Calculated properties

Within PBE+D3, cubic BaSrCd$_2$ [No. 225] is found to have a volume of 35.7 Å3/atom.